DFT results

HSE06+BSE gives SrSc2HfO6 (space group R-3) an electron–hole binding energy of the lowest direct excitonic state of 0.974 eV, a lowest optically allowed excitonic transition energy of 5.275 eV and a n_BSE(589 nm) of 2.105.

HSE06+BSE predicts that ScAl6GaN8 (space group P3m1, #156) (+2.4% uniaxial strain along [0001]) has an electron–hole binding energy of the lowest direct excitonic state of 0.605 eV, a lowest optically allowed excitonic transition energy of 3.626 eV, a R(589 nm) of 14.97 % and an index of refraction at 589 nm of 2.262.